Simulation summary

We ran rev-vdW-DF2 on gaseous Zn2(C10H24N3O)2(Me)2 (C10H24N3O has SMILES CN(C)CC([O-])(CN(C)C)CN(C)C) (from the crystal with space group P21/c, 2 formula units per primitive cell) and found that its total dipole moment is 0.00 D, its harmonic frequency of the softest vibrational mode is 11 cm-1, its average Zn–O bond length is 2.042 Å, its average Zn–C bond length is 1.966 Å and its average Zn–N bond length is 2.227 Å.
When the gas-phase reaction TaMe2 → TaMe + Me is calculated with r2SCAN-D4//PBE0-D3(BJ) (remark: a ground state's spin is unsure), the bond dissociation energy at 298 K (as an enthalpy) is 306.0 kJ mol⁻¹.
We ran ωB97X-D3(BJ) on the metathesis reaction Ta(CH3)3Cl2 + AlH3 → TaH(CH3)2Cl2 + AlH2(CH3) in the gas phase and found that its molar entropy of the transition structure for elementary step 2 of 2 on the singlet PES relative to the separated reactants (298 K, 1 bar) is -157.5 J/(mol K) and its ΔZPVE (TS minus isolated reactants, singlet PES, step 2 of 2) is 13.1 kJ mol⁻¹.
When an O atom (neighbours In at 2.15 Å (which has 5 O), In at 2.21 Å (5 O), In at 2.23 Å (6 O), In at 2.24 Å (6 O); 3.13 Å from the defect) at an O vacancy (charge +1; the missing O was bonded to 2 In and 2 Zn; nearest metals Zn at 1.8 Å, In at 2.1 Å, Zn at 2.2 Å, In at 2.9 Å and Zn at 3.0 Å) in amorphous In-Zn oxide (In:Zn = 1:3) is calculated with LAK on r2SCAN geometries (remark: a learned potential made the glass; it may ionize in a larger cell; this form is never the stable one in HSE06), the integrated s spin density within the atom's PAW sphere is 0.006 electrons and the p-orbital spin population in the atom's PAW sphere is 0.055 electrons.
When (3-aminopropyl)triethoxysilane adsorbed on β-Si3N4(0001) with 6.0 NH2 and 6.0 NH per nm² (coverage 0.67 per nm², intact) is calculated with ωB97M-V//r2SCAN+rVV10 (remark: not checked against measurements), the adsorption energy, defined as E(adsorbate/surface) − E(surface) − E(free adsorbate) is -1.03 eV.
When calcium- and tantalum-codoped wurtzite GaN, with 25% and 12.5% of cation sites occupied, respectively (relaxed lattice parameters and positions (zero stress), one Ga30Ca12Ta6N48 SQS, no configurational averaging) is calculated with r2SCAN+rVV10, the mean net Bader charge of Ga is 1.62 e, the mean net Bader charge of Ta is 2.47 e, the mean net Bader charge of Ca is 1.45 e and the mean net Bader charge of N is -1.68 e.
We ran ωB97M-V//ωB97X-D3(BJ) on the gas-phase F-loss channel [MoFCl5]⁺ → [MoCl5]⁺ + F (remark: not checked against measurements) and found that its fragmentation energy at 0 K is 1.89 eV.
We ran transition-state theory on r2SCAN+rVV10 on the etch step *OH + *OH → *O + H2O(g) (H2O forming from OH and a neighbouring OH; once the site has reacted with 2 HBr) on bare α-Al2O3(0001) (1.37 nm² cell) (remark: not checked against measurements; the initial surface may have a lower form; the products lie above the transition state) and found that its log₁₀[k(25 °C)/s⁻¹] for the barrier-crossing step is -12.3, its log₁₀[k(250 °C)/s⁻¹] for the barrier-crossing step is -1.1 and its log₁₀[k(600 °C)/s⁻¹] for the barrier-crossing step is 4.8.
When the gas-phase reaction MoCl3 → MoCl2 + Cl is calculated with ωB97M-V//PBE0-D3(BJ), the heat of reaction, ΔH, at 298 K is 383.2 kJ mol⁻¹.
We ran r2SCAN on an O atom (bonded to 1 In and 3 Zn; 2.77 Å from the defect) at an O vacancy holding two H (charge 0; as two H on metals; the missing O was bonded to 2 In and 2 Zn; nearest metals Zn at 1.9 Å, In at 2.1 Å, In at 2.2 Å, Zn at 3.0 Å and Zn at 3.3 Å) in a-In-Zn-O (cation ratio In:Zn = 1:2) (remark: such values missed their lab check; a learned potential made the glass) and found that its ¹⁷O NMR quadrupolar coupling parameter C_Q is 2.22 MHz and its ηQ is 0.86.
When the dissociation of adsorbed CHCHCHCHCC into adsorbed CHCCHCHCC and H on Mo(110) is calculated with harmonic transition-state theory on r2SCAN+rVV10//rev-vdW-DF2 (remark: the same calculation in rev-vdW-DF2 missed its lab check on barriers), the log10 k_fwd (s⁻¹) at 200 °C is 11.6, the log10 k_fwd (s⁻¹) at 300 °C is 11.9, the log10 k_fwd (s⁻¹) at 400 °C is 12.1 and the lg(k_rev/s⁻¹) at 300 °C, site-normalised, unit coverages is 2.7.
We ran optB88-vdW//rev-vdW-DF2 on CH3CH* + O* → CH2CH* + OH* on Rh(211) (remark: not checked against measurements) and found that its ΔE of reaction with adsorbates at infinite separation is -0.30 eV.
When a lanthanum-on-silicon substitution (La(Si)) in 3C-carborundum (F-43m, No. 216) (q = -1, no scattering by free electrons or holes) is calculated with HSE06 (partly with r2SCAN force constants) + T-matrix and Boltzmann transport (remark: the same calculation in r2SCAN missed its lab check on dopants that give free carriers; the defect's scattering is probably a little low; may not be converged in the phonon mesh; from a small supercell, whose images affect the defect strongly), the κ_lat(300 K) at a defect concentration of 1×10¹⁷ cm⁻³ is 537 W m-1 K-1, the lattice component of the thermal conductivity at 300 K with 1 × 10¹⁸ defects per cm³ is 509 W m-1 K-1, the lattice thermal conductivity κl (300 K, 1e19 defects/cm³) is 390 W m-1 K-1 and the lattice thermal conductivity (LTC) with 1 × 10^20 defects/cm^3 at T = 300 K is 172 W m-1 K-1.
When the nitrogen–zinc complex (N(O)–Zn(i)) in zinc monoxide (charge +2, spin 1/2, about C1 symmetry, nucleus: Zn with 3 O at 1.91 to 2.00 Å and 1 N at 2.20 Å, 2.2 Å from the atom with the most spin) is calculated with PBEsol on HSE06 geometries, the quadrupole coupling constant of ⁶⁷Zn is 24.6 MHz and the Voronoi atomic spin population ρ is 0.025 electrons.
When Ga2 Pd1 Y1 (Cmcm, No. 63) (crystal structure from r2SCAN, cell edges a, c, b in order of increasing length) is calculated with r2SCAN + Boltzmann transport with a constant relaxation time (remark: this method missed its lab check on Hall coefficients for a constant mean free path), the ordinary RH (B ∥ a, B → 0, 295 K) is 2.90 ×10⁻¹⁰ m³/C, the initial slope dρ_H/dB of the ordinary Hall resistivity for B ∥ b at 295 K (negative if electron-like) is 6.87 ×10⁻¹⁰ m³/C, the weak-field ordinary Hall constant at 295 K for a c-axis field (positive if hole-like) is 4.68 ×10⁻¹⁰ m³/C and the direction-averaged ordinary low-field Hall coefficient RH at 295 K (negative for electrons) is 4.82 ×10⁻¹⁰ m³/C.
When a C atom (in C10H31N5Ta, which has no bond to the surface; bonded to 3 H and N; one of 10 alike) of reacted Ta(NMe2)5 (turned into C10H31N5Ta (with H from the slab, with no bond to the surface)) on 1 ML H(fcc)/Ru(0001) (surface coverage 0.99 nm⁻²) is calculated with RPBE ΔSCF on r2SCAN+rVV10 geometries (remark: not checked against measurements; other products may be lower; the hole is probably overscreened in this small cell; a charge-transfer final state, so the main line may lie higher), the C 1s binding energy plus the adsorbate-free surface's work function, minus the 1s binding energy of C bonded to 3 H and N in gas-phase Ta(NMe2)5 is 0.59 eV.
When the gas-phase reaction Si(CH3)3(N(C(CH3)(NCH(CH3)2))(CH(CH3)2)) → CH3CH(CH3)NC(CH3)NC(CH3)CH3 + SiH(CH3)3 is calculated with optB88-vdW//PBE0-D3(BJ) (remark: the same calculation in ωB97M-V missed its lab check on main-group barriers), the transition-state enthalpy relative to reactants at 298 K, one step is 197.8 kJ mol⁻¹.
When a two-atom system of uncharged In and W in free space (state: lowest found, ratio: interaction energy / unscreened nuclear repulsion energy) is calculated with scalar-relativistic r2SCAN (remark: not checked against measurements), the screening function χ at an internuclear separation of 0.9 Å is 0.00750 and the screening function χ at an internuclear separation of 1 Å is 0.00523.
We ran PBEsol on NbRh (P2/m) (remark: not checked against measurements; the lattice has imaginary phonons at 295 K in one or more functionals) and found that its ρxx λ along a in the constant-mean-free-path approximation is 6.32 ×10⁻¹⁶ Ω m², its ρλ product (constant mean free path), yy, along b is 6.46 ×10⁻¹⁶ Ω m², its product of resistivity and mean free path (ρλ)_zz at constant λ is 11.4 ×10⁻¹⁶ Ω m², its ρλ product (constant mean free path), xz is -0.0203 ×10⁻¹⁶ Ω m² and its (ρ₀λ)_avg, average over transport directions, constant mean free path is 7.49 ×10⁻¹⁶ Ω m².
We ran ωB97M-V/SMD//B3LYP-D4 on the Si-O bond-breaking step in wet etching of SiO2 (modeled by the Si(OH)3-OSiH3 cluster) by liquid water (associative reaction in pure water with 4 more waters included explicitly) (remark: this method missed its lab check) and found that its Eel(product complex) − Eel(separated reactants) is -38.3 kJ mol⁻¹.
We ran B2GP-PLYP-D3(BJ)//ωB97X-D3(BJ) on the gas-phase dissociative ionization e⁻ + Zr(allyl)Cl3 → Zr(allyl)Cl2⁺ + Cl + 2 e⁻ (remark: not checked against measurements) and found that its thermodynamic threshold (T = 0 K) is 11.35 eV.
We ran LAK on r2SCAN geometries on an O atom (bonded to 2 In and 1 Zn; 3.88 Å from the defect) at interstitial H (charge +1; as a hydroxyl; nearest metals Zn at 2.3 Å, Zn at 2.4 Å, In at 2.7 Å, In at 2.8 Å and Ga at 2.9 Å) in a-InGaZnO (In:Ga:Zn = 4:2:3) (remark: such values missed their lab check; a learned potential made the glass; the structure isn't a minimum in HSE06; includes a lasting rearrangement of the glass) and found that its ¹⁷O NMR quadrupolar coupling parameter C_Q is 5.37 MHz.
When 180° domain wall on (100) in ferroelectric orthorhombic Pca2_1 ZrO2 with Al substituted for Zr at the wall (with the tetragonal pattern reversed and the polar layers in register, charge -1, defect at (0, 0, 0) of the non-polar parent's cell, one defect per 51 Å² of wall, wall moving with oxygen crossing the cation plane) is calculated with r2SCAN on r2SCAN+rVV10 geometries (remark: not checked against measurements), the intrinsic domain-wall motion barrier (no defect) for the same wall area is 0.071 eV.
When a shorted FeCAP made of (001)-oriented Pca21 HfO2 and W(110) electrodes (4 cation planes thick, bcc W strained to fit the film, abrupt single-domain model, polarization counted from cubic fluorite, at the interface that the polarization points toward) is calculated with r2SCAN+rVV10 (remark: not checked against measurements), the film–electrode spacing, measured from the outermost cations to the first electrode plane is 2.54 Å, the buckling of the first electrode layer is 0.37 Å, the areal charge density σ of the nearer electrode half from Bader analysis is -0.20 e/nm², the mean QTAIM charge of the outermost O atoms in the film is -1.26 e and the signed distance from the film's outermost cation plane to its outermost oxygen atom (outward positive) is 0.84 Å.
When an unsupported 8-cation-layer (101) slab cleaved from ferroelectric o-HfO2 (Pca21) (polarization along c, 1 OH⁻ adsorbed on the positive surface and 1 H⁺ on the negative surface per 36 Å² cell) is calculated with one-shot HSE06 on r2SCAN+rVV10 orbitals and geometries (remark: not checked against measurements; sensitive to the arrangement of H), the change in ionization potential relative to the bare film (from the bulk VBM, averaged over both surfaces) is -0.51 eV.
When Pmmn Cu3Al(100) under a thin melt-quenched SiO2 layer (layer of 39 atoms per nm², mean of 2 samples, 92 Å² surface cell, with the a axis shorter than b) is calculated with r2SCAN (remark: a learned potential made the layer), the mean interatomic distance of bonded Al–O pairs linking added atoms and substrate is 1.77 Å, the mean interatomic distance of bonded Cu–O pairs linking added atoms and substrate is 2.30 Å and the mean interatomic distance of bonded Cu–Si pairs linking added atoms and substrate is 2.58 Å.
When o-ZrO2 (Pca2₁, polar) ((111)-oriented layer strained biaxially by +3%, whole-crystal polarization flip where former spacer layers turn polar and former polar layers turn into spacers) is calculated with r2SCAN+rVV10 (remark: this method missed its lab check; another path to the same state is lower; real films switch at far lower fields), the Ec,int from the path's maximum slope, forward direction is 12.8 MV/cm and the intrinsic coercive field for backward switching, from the steepest slope of the energy path is 12.7 MV/cm.
We ran r2SCAN on a free-standing 3.01 nm thick (110) film of cobalt disilicide (Fm-3m, No. 225) (16 monolayers, 300 K, transport along [1-10], projected onto atomic spheres) and found that its relative surface-state contribution to the ballistic conductance (states with over 75% weight within 5 Å of the surface) is 8 %.
We ran DD-RSH-CAM on La on Sc's site in ScAl7N8 (Cm) (an ordered alloy) and found that its ZPL energy for electron capture by the +1 charge state is 4.49 eV, its relaxation energy E_rel (electron capture, initial charge +1) is 0.83 eV, its avg. phonon energy (e⁻ capture at q = +1) is 71 meV, its Huang–Rhys factor (lower bound) for electron capture in the +1 charge state is 11.6, its classical CC-diagram barrier to nonradiative electron trapping by a defect of charge +1 is 4.05 eV and its luminescence band maximum for radiative capture of an electron by the defect with charge +1 is 3.66 eV.
We ran ωB97M-V//r2SCAN+rVV10 on N2O on defective single-layer MoS2 (unsupported), with 1 in 16 S sites of the top S layer vacant (molecular adsorption, coverage 0.72 nm⁻²) (remark: not checked against measurements; at best metastable, as a reacted form is lower in r2SCAN+rVV10) and found that its adsorption energy, defined as E(adsorbate/surface) − E(surface) − E(free adsorbate) is -2.32 eV.
We ran r2SCAN+rVV10 with PBEsol's Born charges and ε∞ on perovskite SrTiO3 with 1 Zr for Ti in 4 formula units ((001) film clamped to the lattice of SrVO3, space group P4, pseudocubic axes a ≤ b, single domain at 0 K and fixed strain) (remark: this method missed its lab check; for one orientation of the dopants; the cell is polar, so this may be a frozen ferroelectric's response; omits the quantum motion that keeps real SrTiO3 non-polar) and found that its relative permittivity normal to the film between −1 and +1 MV/cm is 41.3, its induced OOP polarization at 1 MV/cm (dielectrically stiffer sense) is 3.40 μC/cm² and its energy-storage density W at 1 MV/cm normal to the film in the stiffer sense is 1.67 J/cm³.
When an N dangling bond (backed by two Si) near the interface of Si2N2O on Si(001) (0.9 Å into the amorphous Si2N2O from interface 1, total charge +1, reaction: N-H + H in a bond of the channel → bare N + H2) is calculated with r2SCAN (remark: one path at one site in one model; a route with other bond changes is lower; an end point may not be fully relaxed; more than one step, with one saddle converged; only H's modes are counted; not checked against measurements), the zero-point vibrational energy (ZPVE) correction to the forward barrier height, with H is -0.165 eV, the zero-point vibrational energy (ZPVE) correction to the forward barrier height, deuterium case is -0.117 eV, the ZPE correction to the reverse activation energy (H) is -0.033 eV, the ΔZPE of the reverse barrier with deuterium is -0.023 eV, the zero-point energy contribution to ΔE of reaction, with hydrogen is -0.132 eV and the ΔE_ZPE (reaction, D) is -0.093 eV.